First-principles data

Calculations on phosphorus-substituted GaN in the wurtzite structure at an anion-site concentration of 4.17% (stress-free, Ga48P2N46 cell, single domain) with r2SCAN meta-GGA (remark: the same calculation in r2SCAN+rVV10 missed its lab check) yield a 33 component of the piezoelectric strain tensor d of 2.4 pm/V, a 31 component of the piezoelectric strain tensor d of -1.2 pm/V, a 15 component of the piezoelectric strain tensor d of -2.7 pm/V and a d33,f of a substrate-clamped film along the c axis of 1.80 pm/V.

With PBE0-D3(BJ)//ωB97X-D3(BJ), we obtain for the gas-phase dissociation OSiMe3 → Si(O)Me2 + CH3 (parent molecule: trimethylsiloxyl radical) (remark: not checked against measurements) a bond dissociation energy at 0 K of 1.19 eV.

Calculations on the etch step (*Si)GeCl3 + Cl(g) → *Si• + GeCl4(g) (Cl• breaking the last Ge-Si back bond, from the Ge side) on H-terminated Si(111) with one H per top-layer Si atom (1.15 nm² cell) with rev-vdW-DF2//r2SCAN+rVV10 (remark: r2SCAN+rVV10 missed its lab check on barriers; its electronic state is in doubt; semilocal DFT tends to lower or remove radicals' barriers; the saddle covers only a later part of the step; the saddle covers only part of the step) yield an E_a,rev (from the adsorbed products) of 0.37 eV.

With r2SCAN-D4//ωB97X-D3(BJ), we obtain for the gas-phase ion-pair formation e⁻ + LaCp2 → LaCp⁺ + Cp⁻ + e⁻ (remark: not checked against measurements) a 0 K thermochemical threshold energy of 7.25 eV.

With r2SCAN+rVV10, we obtain for the hcp Ru(0001) / one sheet of graphene / hcp Ru(0001) junction (listed from the bottom up, matched at 13:16:13 surface cells, strained by up to 0.5%, each crystal's close-packed rows turned from the last one's by 14° then 14°, taking the sheet's zigzag rows) (remark: an idealized interface; a layer is distorted or partly rebuilt) an interlayer spacing (between the lower Ru and the graphene) of 2.55 Å and a shortest Ru-C distance (between the lower Ru and the graphene) of 2.20 Å.

Calculations on the reaction Ru(acac)2(CO)* → Ru(acac)2* + CO* on Ru/Si-terminated CsCl-type RuSi(110) (acac: acetylacetonate) with RPBE//rev-vdW-DF2 (remark: this method puts whole depositions too far uphill) yield a reaction energy relative to isolated adsorbed species, without coadsorbate interactions of 0.09 eV.

Calculations on dissociation of adsorbed SiHBr2 into SiBr2* and H* on Si-terminated Mo3Si(110) with rev-vdW-DF2 (remark: not checked against measurements) yield a reaction energy relative to isolated adsorbed species, without coadsorbate interactions of 0.20 eV.

Calculations on a Ga atom (bonded to 4 O; 2.94 Å from the defect) at interstitial H (charge +1; as a hydroxyl; nearest metals Zn at 2.3 Å, Zn at 2.4 Å, In at 2.6 Å, Zn at 2.7 Å and Ga at 2.9 Å) in amorphous InGaZnO4 of low density (4.75 g/cm³) with r2SCAN meta-GGA (remark: such values missed their lab check; a learned potential made the glass) yield a C_Q(⁷¹Ga) of -18.4 MHz and an asymmetry η_Q of the quadrupole coupling tensor of 0.72.

With harmonic transition-state theory on RPBE//rev-vdW-DF2, we obtain for the reaction MoOCl2* → MoCl2* + O* on Si-terminated hexagonal MoSi2(10-11) a log10 k_f(200 °C) in s⁻¹ of 3.2, a log10 k_f(300 °C) in s⁻¹ of 4.9 and a log10 k_f(400 °C) in s⁻¹ of 6.1.

With r2SCAN on r2SCAN+rVV10 geometries, we obtain for an S atom (bonded to 2 H, and to 2 Rh of the surface) of intact adsorbed H2S on bare Rh(111) (coverage 1.01 per nm²) (remark: at best metastable, as a reacted form is lower) a S Bader charge (ground state) of 0.08 e, an atoms-in-molecules (AIM) charge on S with the core vacancy present and its charge counted of -0.22 e and an increase in the adsorbate's Bader electron population with the core hole (an overestimate of the charge transfer) of 0.84.

Calculations on thermal ALD of iridium on Ir(111) with Ir(CH2CHCH2)3 as the precursor, followed by HI and then H2 (doses: 10 Pa for 2 s then 100 Pa for 10 s then 100 Pa for 10 s, with 5 s purges) with a mean-field microkinetic model on r2SCAN+rVV10//rev-vdW-DF2 (worse than guessing on published processes) (remark: this model missed its lab check; the precursor already loosens a ligand as it lands; the model has no sink for the precursor's carbon, so any that stays limits growth; no sign that the precursor is stable) yield a T_max of the ALD window (temperature scan from 50 to 400 °C) of 300 °C.

Calculations on a Hf atom (bonded to 7 O at 2.04 to 2.29 Å; 2.5 Å from the defect's centre; 1.4 Å into the orthorhombic Hf0.5Zr0.5O2 from the interface) at an O vacancy (charge +2; 0.7 Å into the amorphous SiO2 from the interface) in a stack of orthorhombic Hf0.5Zr0.5O2(100) on amorphous SiO2 with r2SCAN ΔSCF on HSE06 geometries (remark: atoms' shifts narrowly missed their lab check; one small model of the interface; the alloy is an ordered stand-in; atoms move off their sites; the frozen core made Hf's shifts 21% too large in test molecules) yield a Hf 4f BE shift vs. the same atom without the defect of 0.29 eV.